First-principles data

- InTiHfN in P-3m1, trigonal, neutral v_N defect (next to 6 Ti), 32-atom host supercell, chemical potentials taken from the elemental phases: r²SCAN E_form 4.84 eV
- ZnPd14Sc in P4/mmm, tetragonal: LDA mean density of states in a window of roughly ±0.4 eV centred on EF 1.107 states/eV per atom
- Na5BrI4 in I4/mmm, tetragonal: r²SCAN computed Eg 4.41 eV
- Nb2TiGe6 in C222, orthorhombic, neutral v_Ge defect (next to 5 Ge, 2 Nb and 3 Ti), 36-atom host supercell, chemical potentials taken from the elemental phases: BLYP (remark: doubtful: it includes the strain energy of another functional's geometry) E_form 0.51 eV